DFT results

When W3Se5S in C2/m (temperature: 300, bands: hse06, carriers: holes, doping: 19) is calculated with strained cells' stresses (r2SCAN+rVV10), the longitudinal elastic modulus (AMSET input) is 104 GPa.
We ran strained cells' stresses (r2SCAN) on Ag2 Ga2 S3 Te1 in C2, No. 5 and found that its longitudinal elastic modulus (AMSET input) is 83 GPa.
When rock-salt LiCl in Fm-3m, No. 225 is calculated with strained cells' stresses (r2SCAN), the longitudinal elastic modulus (AMSET input) is 67 GPa.
We ran strained cells' stresses (r2SCAN+rVV10) on Ca1 Cd2 Te3 in Cc, No. 9 and found that its longitudinal elastic modulus (AMSET input) is 46 GPa.
When Li2 Si1 Te4 Zn1 in I-42m, No. 121 is calculated with strained cells' stresses (r2SCAN), the longitudinal elastic modulus (AMSET input) is 51 GPa.
We ran strained cells' stresses (r2SCAN+rVV10) on wurtz-stannite Cu2MgSiSe4 and found that its longitudinal elastic modulus (AMSET input) is 102 GPa.
When As1 Cu1 Ga2 Te2 in I-4m2, No. 119 is calculated with strained cells' stresses (r2SCAN+rVV10), the longitudinal elastic modulus (AMSET input) is 115 GPa.
When N3 Ta1 Zn2 in Cmc21, No. 36 is calculated with strained cells' stresses (r2SCAN), the longitudinal elastic modulus (AMSET input) is 237 GPa.
We ran strained cells' stresses (r2SCAN) on Al1 Cd1 Cu1 Te3 in C2221, No. 20 (temperature: 600, bands: hse06, carriers: electrons, doping: 19) and found that its longitudinal elastic modulus (AMSET input) is 78 GPa.
We ran strained cells' stresses (r2SCAN+rVV10) on Be1 S4 Zn3 in R3m, No. 160 (temperature: 600, carriers: electrons, doping: 19) and found that its longitudinal elastic modulus (AMSET input) is 137 GPa.
We ran strained cells' stresses (r2SCAN) on CuHg2AlS4 in I-4 (temperature: 600, bands: hse06, carriers: holes, doping: 19) and found that its longitudinal elastic modulus (AMSET input) is 103 GPa.
We ran strained cells' stresses (r2SCAN) on 2H-AgGaO2 in P63/mmc and found that its longitudinal elastic modulus (AMSET input) is 225 GPa.
We ran strained cells' stresses (r2SCAN+rVV10) on Al1 In2 Sb3 in I-4m2, No. 119 and found that its longitudinal elastic modulus (AMSET input) is 83 GPa.
When Cu2 Mg1 Sn1 Te4 in I-42m, No. 121 (temperature: 600, carriers: electrons, doping: 19) is calculated with strained cells' stresses (r2SCAN+rVV10), the longitudinal elastic modulus (AMSET input) is 76 GPa.
When Ga4 O11 Y4 in P1, No. 1 is calculated with strained cells' stresses (r2SCAN), the longitudinal elastic modulus (AMSET input) is 227 GPa.
When Ba2 N2 Zn1 in I4/mmm, No. 139 is calculated with strained cells' stresses (r2SCAN), the longitudinal elastic modulus (AMSET input) is 91 GPa.
We ran DFT-r2SCAN on Rb1 Sn1 in I41/acd, No. 142 (temperature: 600, carriers: holes, doping: 19) and found that its longitudinal elastic modulus (AMSET input) is 24 GPa.
When Ru1 Si2 in Cmce, No. 64 is calculated with strained cells' stresses (r2SCAN), the longitudinal elastic modulus (AMSET input) is 365 GPa.
We ran strained cells' stresses (r2SCAN) on Ba1 Cu1 S3 Y1 in Cmcm, No. 63 and found that its longitudinal elastic modulus (AMSET input) is 100 GPa.
When As2Te2Se in R-3m (temperature: 900, carriers: electrons, doping: 19) is calculated with strained cells' stresses (r2SCAN+D4), the longitudinal elastic modulus (AMSET input) is 62 GPa.
We ran strained cells' stresses (r2SCAN) on Fe1 P4 Si4 in P1, No. 1 and found that its longitudinal elastic modulus (AMSET input) is 254 GPa.
We ran strained cells' stresses (r2SCAN+rVV10) on CdSiP2 in I-42d (temperature: 600, carriers: holes, doping: 19) and found that its longitudinal elastic modulus (AMSET input) is 142 GPa.
When Al2 Cu2 Se1 Te3 in C2, No. 5 is calculated with strained cells' stresses (r2SCAN), the longitudinal elastic modulus (AMSET input) is 97 GPa.
We ran strained cells' stresses (r2SCAN+rVV10) on Cd1 Mg3 Se4 in P-43m, No. 215 and found that its longitudinal elastic modulus (AMSET input) is 73 GPa.